Simulation summary

the aqueous cleavage of the Si-O bond of SiH2(OSiH3)-OSiH3 (a cluster model of hydrogen silsesquioxane) by water (helped by H3PO4), 3 further explicit waters, etchant at 1 mol/L, associative path
functional: r²SCAN-D4/SMD//B3LYP-D4
remark: this method missed its lab check; in ωB97M-V/SMD it lies below a neighboring minimum, so is no barrier from that side
ΔG‡ of the second TS (Si–O scission with H transfer, 25 °C) measured from the separated reactants: 61.1 kJ/mol

an isolated pair of neutral Cu and Mo atoms, lowest electronic state found, relative to the separate atoms
functional: scalar-relativistic ωB97M-V
remark: not checked against measurements
E$_{int}$ at R = 1.3 Å: 29.67 eV
E$_{int}$ at R = 1.4 Å: 19.01 eV
E$_{int}$ at R = 1.5 Å: 11.94 eV
E$_{int}$ at R = 1.6 Å: 7.280 eV
E$_{int}$ at R = 1.8 Å: 2.136 eV
E$_{int}$ at R = 2 Å: -0.160 eV

η-Mo$_4$O$_{11}$
functional: rev-vdW-DF2
remark: has imaginary modes
relative energy of a competing Pnma phase (this structure = 0): 0.004 eV atom⁻¹
relative energy of a competing Pna21 phase (this structure = 0): 0.003 eV atom⁻¹

SiHCl$_2$_ads → SiCl$_2$_ads + H_ads on silicon-terminated NbSi$_2$(10$\bar{1}$2)
functional: optB88-vdW//rev-vdW-DF2
remark: the same calculation in rev-vdW-DF2 missed its lab check
barrier height from the adsorbed reactant to the transition state: 0.41 eV

electron-impact ion-pair formation from gas-phase Al(NH$_3$) giving NH$_3$⁺ + Al⁻
functional: PBE0-D3(BJ)//ωB97X-D3(BJ)
remark: not checked against measurements; a structure keeps a stray imaginary mode
0 K thermochemical limit for the reaction: 10.08 eV

dimerized Si(100) (2×1) with a monolayer of F, one on each dimer atom, Cl atom (in Cl2HSi; bonded to Si; one of 2 alike) of reacted SiHCl3 (split into Cl2FHSi (with F from the slab, with no bond to the surface) and Cl (on Si)), coverage 0.85 per nm²
functional: r²SCAN ΔSCF on r²SCAN+rVV10 geometries
remark: not checked against measurements; other products may be lower
ΔBE(Cl 2p3/2) vs. Cl bonded to Si in SiHCl$_3$(g): -0.72 eV
Cl 2p3/2 XPS shift due to initial-state effects, relative to Si-bound Cl in SiHCl$_3$ vapor: 0.23 eV
final-state term of ΔBE(Cl 2p3/2) vs. gas-phase SiHCl$_3$ (reference Cl bonded to Si): -0.95 eV

ferroelectric o-phase (Pca21) Hf$_{0.5}$Zr$_{0.5}$O$_2$ (001) layer between two grounded O-terminated IrO$_2$ (100) contacts, 4 cation planes thick, ordered alloy, rutile IrO2 strained to fit the film, abrupt single-domain model, polarization counted from cubic fluorite, polarity named as it started, at the interface that the polarization points toward
functional: r²SCAN+rVV10
remark: not checked against measurements; the film distorted out of its phase; the film reconstructed here
density of atomic contacts across the interface between film-side Zr and electrode-side Ir: 6.3 per nm²
smallest interatomic separation between film-side Zr and electrode-side Ir: 2.96 Å
interatomic distance averaged over Zr(film)···Ir(electrode) contacts: 3.20 Å

baddeleyite (ZrO$_2$), ruthenium-on-zirconium substitution (RuZr), net spin 0 μB at charge -2 and 1 μB at charge -3
functional: DD-r²SCAN
remark: a lower electronic state was found; one charge is never the lowest (negative U); one vibration describes it poorly; from an extrapolated curve; such barriers missed their lab check, and real ones can be far lower
E$_b$,n (classical, CC diagram, q = -2 before capture): 0.75 eV
Marcus barrier for electron capture in charge state -2: 0.30 eV

InGaZnO$_4$ (amorphous, quench rate = 270 K/ps), Ga atom (bonded to 4 O at 1.82 to 1.89 Å), defect-free, quenched sample 2
functional: HSE06 on r²SCAN geometries
remark: such values missed their lab check; a learned potential made the glass
⁷¹Ga quadrupole coupling constant (C_Q): 15.3 MHz

Sc in place of Al paired with a vacancy of N at the 180° domain wall on (10-10) in wurtzite AlN, the zigzag inversion boundary IDB*, charge +1, defect at (0.333, 0.667, 0) and (0.333, 0.667, 0.5) of the non-polar parent's cell, one defect per 93 Å² of wall, wall moving held flat
functional: r²SCAN+rVV10
remark: not checked against measurements
intrinsic domain-wall motion barrier (no defect) for the same wall area: 3.109 eV

W ad-cluster of 4 atoms on Mo(110), lowest form found, unreacted with the surface
functional: DFT (PBEsol)
remark: the same calculation in r2SCAN+rVV10 missed its lab check
E$_b$ = [n E$_{adatom}$/slab − E$_{cluster}$/slab − (n − 1) E$_{slab}$]/n: 0.62 eV
binding energy of one atom to the rest of the adsorbed cluster, relative to an isolated adatom (positive if bound): 1.24 eV
excess energy per atom relative to the bulk metal: 1.19 eV
cluster binding energy per atom with respect to atoms in vacuum (> 0 if bound): 7.96 eV
E$_{frag}$ (2 + 2 atoms, fragments adsorbed): 1.33 eV

Al [Fm$\bar{3}$m, no. 225], cleavage through a sheet of Au on Al sites in the (111) plane, 3.63 Au per nm² or 1 per 4 primitive cells of the plane, neutral cell, cut between atomic planes 2.30 Å apart
functional: PBEsol on rescaled r²SCAN geometries
remark: not checked against measurements
energy per unit cross-sectional area to cleave into two relaxed surfaces: 1.859 J/m²

Cu(acac)2 adsorbed on bare Cu(111), coverage 0.67 per nm², intact
functional: r²SCAN+rVV10
net atoms-in-molecules (Bader) charge on the adsorbate: -0.44 e
ΔWF on adsorption: -1.02 eV
magnitude of the net Hirshfeld spin moment on the adsorbate: 0.31 μ_B

gaseous PF2Br⁺, doublet, cation of: bromodifluorophosphine
functional: ωB97X-D3(BJ)
harmonic wavenumber of normal mode 1 of 6 in order of increasing frequency: 218 cm-1
harmonic wavenumber of normal mode 2 of 6 in order of increasing frequency: 268 cm-1
harmonic wavenumber of normal mode 3 of 6 in order of increasing frequency: 386 cm-1
harmonic wavenumber of normal mode 4 of 6 in order of increasing frequency: 494 cm-1
harmonic wavenumber of normal mode 5 of 6 in order of increasing frequency: 985 cm-1
harmonic wavenumber of normal mode 6 of 6 in order of increasing frequency: 1051 cm-1

clean Rh(111), O atom (bonded to 3 Rh of the surface) of reacted O3 (split into O (on Rh) and O2 (on Rh)), coverage 1.01 per nm²
functional: r²SCAN on r²SCAN+rVV10 geometries
remark: other products may be lower
Bader charge on O in the ground state: -0.74 e
q$_{Bader}$(O) with the core hole (hole charge included): -0.61 e
number of electrons gained by the adsorbate on core-hole formation from Bader analysis, which overestimates the charge transfer: 0.88

reaction Ru(Me-amd)* → Ru* + Me-amd* on Ru(10-15), Me-amd: N,N'-dimethylacetamidinate
functional: rev-vdW-DF2
remark: this method missed its lab check; no saddle was found on the path
proposed-path barrier height above the adsorbed initial state: 0.25 eV

an isolated pair of neutral K and Pd atoms, lowest electronic state found, classical scattering by the repulsive part of the potential, by centre-of-mass energy
functional: scalar-relativistic LDA
remark: not checked against measurements
cross section for momentum transfer at an energy of 100 eV: 3.85 Å²
cross section for momentum transfer at an energy of 300 eV: 2.41 Å²
cross section for momentum transfer at an energy of 1000 eV: 1.32 Å²
cross section for momentum transfer at an energy of 3000 eV: 0.654 Å²

TiSi$_2$ [Fddd, no. 70], vacancy-mediated migration of molybdenum, on Ti's site, paired with a vacancy of Ti, axes a < b < c
functional: PBEsol on r²SCAN geometries
remark: the same calculation in r2SCAN missed its lab check
activation energy of diffusion at a fixed vacancy concentration: 5.10 eV

Mo(110)–amorphous Al$_2$O$_3$–Mo(110) junction with O added at an areal density of 6.2 nm⁻², O atom (bonded to 1 Si at 1.63 Å and 2 Al at 1.78 to 2.00 Å; bonded to the added Si; 3.3 Å into the amorphous Al2O3 from the electrode's outer plane) at Si on Al's site (2.9 Å into the amorphous Al2O3 from the electrode's outer plane) in a stack
functional: LAK ΔSCF on r²SCAN geometries
remark: atoms' shifts narrowly missed their lab check; one small model of the interface; the stack has a lower, rebuilt form; includes a wider rearrangement of the stack
XPS binding-energy shift of O 1s from the same atom's defect-free value: 2.04 eV

α-quartz SiO2 [P3221], Se on O's site, net spin 1 μB at charge +1 and 0 μB at charge 0
functional: HSE06 + one-dimensional multiphonon theory
remark: such values missed their lab check badly, and real capture can be far faster
direct multiphonon hole capture cross-section at room temperature, charge state 0: 1.1e-18 cm²
direct multiphonon hole capture cross-section at 150 K, charge state 0: 8.8e-19 cm²
direct multiphonon hole capture cross-section at 450 K, charge state 0: 1.7e-18 cm²
hole trapping coefficient at room temperature via direct multiphonon emission, trap charge state 0 prior to capture: 6e-12 cm³/s
thermal activation energy of σ$_p$ near 300 K, hole capture by the defect in charge state 0: 0.02 eV

an isolated pair of neutral Kr and In atoms, lowest electronic state found, head-on collision, by centre-of-mass energy
functional: scalar-relativistic PBE0
remark: not checked against measurements
minimum approach distance at an energy of 1 eV: 2.506 Å
minimum approach distance at an energy of 3 eV: 2.179 Å
minimum approach distance at an energy of 10 eV: 1.822 Å
minimum approach distance at an energy of 30 eV: 1.507 Å
minimum approach distance at an energy of 100 eV: 1.181 Å
minimum approach distance at an energy of 300 eV: 0.923 Å

surface-hydroxylated m-HfO$_2$($\bar{1}$11) (2.3 OH_t and 2.3 OH_br per nm²), N atom (bonded to 2 C and Hf) of intact adsorbed Hf(NEtMe)4, coverage 0.76 per nm²
functional: r²SCAN ΔSCF on r²SCAN+rVV10 geometries
remark: not checked against measurements
N 1s core-level shift relative to N bonded to 2 C and one Hf in gas-phase Hf(NEtMe)4: -0.44 eV
initial-state contribution to the N 1s core-level shift relative to N bonded to 2 C and Hf in gas-phase Hf(NEtMe)4: 0.50 eV
screening contribution to the N 1s binding energy shift with respect to N bound to 2 C and Hf in gaseous TEMAH: -0.94 eV

the gas-phase reaction cyclo[C(CH(CH3)2)CH2CH2CH(CH3)CH2CH] → cyclo[C(CH(CH3)2)CHCH2CH(CH3)CHCH] + H2
functional: RPBE//PBE0-D3(BJ)
remark: not checked against measurements
Δ$_r$H(298 K): 89.8 kJ/mol

4H-SiC (P63mc) with Al on 1.56% of the C sites (7.6×10²⁰ cm⁻³), periodic array of neutral dopants, site beside 4 Si (hexagonal), at the undoped r2SCAN lattice, site symmetry 3m, no spin-orbit coupling
functional: HSE06 on r²SCAN geometries
remark: not checked against measurements; another form is close in energy, and other methods may prefer it
calculated mean energy of the third-lowest minority-spin impurity band in the gap (above the valence band edge): 1.86 eV
calculated bottom of the third-lowest minority-spin impurity band in the gap (above the valence band edge): 1.83 eV
calculated top of the third-lowest minority-spin impurity band in the gap (above the valence band edge): 1.95 eV
filling of the third-lowest minority-spin impurity band in the gap: 25 %
share on Al of the third-lowest minority-spin impurity band in the gap: 20 %
share on Al's neighbors of the third-lowest minority-spin impurity band in the gap: 31 %

clean Ir(111), C atom (in CO; bonded to O, and to Ir of the surface; one of 2 alike) of reacted Cr(CO)6 (split into C4CrO4 (on Ir) and 2 × CO (on Ir)), coverage 0.98 per nm²
functional: r²SCAN on r²SCAN+rVV10 geometries
remark: other products may be lower
Bader charge on C in the ground state: 1.01 e
q$_{Bader}$(C) with the core hole (hole charge included): 0.32 e
number of electrons gained by the adsorbate on core-hole formation from Bader analysis, which overestimates the charge transfer: 1.12

CH$_3$CH(CH$_3$)OH(a) → CH$_3$CH(CH$_3$)O(a) + H(a) on TiN(100)-N/Ti
functional: harmonic transition-state theory on r²SCAN+rVV10//rev-vdW-DF2
remark: the same calculation in rev-vdW-DF2 missed its lab check on barriers
log10 of the forward rate constant in s⁻¹ at 200 °C: 10.4
log10 of the forward rate constant in s⁻¹ at 300 °C: 10.8
log10 of the forward rate constant in s⁻¹ at 400 °C: 11.0
log10 k$_b$ (s⁻¹ per site, unit coverages) at 300 °C: 5.3
log10 of the fraction of gas-phase collisions with the surface that lead to reaction at 300 °C: 0.0

strontium-doped Hf$_{0.5}$Zr$_{0.5}$O$_2$ in the polar Pca2_1 phase, Sr on 3.12% of cation sites with compensating V_O on 1.56% of O sites, (001) film at +2% biaxial strain, one quasi-random Zr16Hf15SrO63 cell
functional: r²SCAN+rVV10
average Bader charge of Sr: 1.60 e
average Bader charge of Hf: 2.73 e
average Bader charge of Zr: 2.69 e
average Bader charge of O: -1.36 e

aqueous conversion of [Sb(OH)(H2O)4]²⁺ (distorted square pyramidal, singlet) to [Sb(OH)(H2O)3]²⁺ (seesaw, singlet), balanced by liquid water
functional: PBE0-D3(BJ)/SMD//B3LYP-D4 with no outer waters
remark: not checked against measurements
ΔG° at 25 °C: 8.4 kJ/mol

NH$_2$/NH-terminated β-Si$_3$N$_4$(0001) (6.0 NH$_2$/nm², 6.0 NH/nm²), etch step (*N)2GeF2 + HF(g) + H2O(g) → (*N)GeF3···*NH + H2O(g) (HF adding across the Ge-N back bond, with H2O as the proton's relay; once the site has reacted with 1 HF; Ge in place of the reacting Si atom; the site also has a dative bond to *NH2), 1.50 nm² cell
functional: r²SCAN+rVV10
remark: not checked against measurements; a lower adsorbed state, with the proton already passed, may exist
co-adsorption energy of the two reactant molecules (negative if bound): -1.33 eV

rock-salt Al$_{0.67}$Sc$_{0.33}$N doped with 16.7 at.% In (cation basis), stress-free, one quasi-random Al24Sc16In8N48 cell
functional: HSE06 on r²SCAN+rVV10 geometries
remark: this method missed its lab check
calculated E$_g$ (counting any defect levels): 2.87 eV

electron-attachment-induced cleavage of vapor-phase WH$_5$ into neutral WH$_4$ and the atomic hydrogen anion
functional: CCSD(T)//ωB97X-D3(BJ)
remark: not checked against measurements
0 K thermochemical limit for the reaction: 1.65 eV

single N$_2$ molecule in an interstitial position in amorphous 2:1 Ga-Zn oxide, charge 0, as an N2 molecule, with N bonded to no metal, and N bonded to no metal
functional: r2SCAN meta-GGA
remark: a learned potential made the glass
d_N–N: 1.093 Å
highest harmonic LVM wavenumber of the defect in a rigid host: 2415 cm-1
mean QTAIM charge of those N atoms: -0.02 e